DFT results

crystal	space group	method	B0 [GPa]
LaOS	Cmce	r2SCAN+rVV10	97